Computed values

With PBE, we obtain for wurtzite aluminium phosphide (space group P6_3mc) (-1% biaxial strain in the (0001) plane) an energy relative to the unstrained cell of 2.408 meV/atom and a mean in-plane stress, positive in tension of -1.863 GPa.

Calculations on TaNb4P5 (space group P-6m2) (+1% biaxial strain in the (0001) plane) with PBE yield an energy relative to the unstrained cell of 1.967 meV/atom and a mean in-plane stress, positive in tension of 2.295 GPa.

With PET-MAD-S 1.6 (machine-learned potential), we obtain for W10GeSi5 (space group Fmm2) (+2.4% uniaxial strain along [010]) an energy relative to the unstrained cell of 7.670 meV/atom and a uniaxial stress, positive in tension of 7.179 GPa.

With PBE, we obtain for La2ZnTi3O10 (space group I-4m2) (+1.6% biaxial strain in the (110) plane, other dimensions held) an energy relative to the unstrained cell of 5.675 meV/atom and a mean in-plane stress, positive in tension of 4.731 GPa.